When the (110) surface of spinel CoCr2O4 [Fd-3m] (ending in half a plane of O over half a plane of Cr, half a plane of O and CoCrO2) is calculated with r²SCAN+U, the local magnetic moment of the topmost Cr atoms is 2.16 Bohr magnetons and the local magnetic moment of the topmost Co atoms is 2.42 Bohr magnetons.